First-principles data

Calculations on FeSbTe (P21/c) with r²SCAN yield a smallest cell that fits InP(001) within 2% of 227 Å² and a strain at the best simple match to InP(001) of 7.3 %.